Pr4Co5P5 (Cmcm) | DFT (PBE) | a-axis lattice constant: 3.909 Å | lattice constant b: 30.48 Å | unit-cell parameter c: 8.071 Å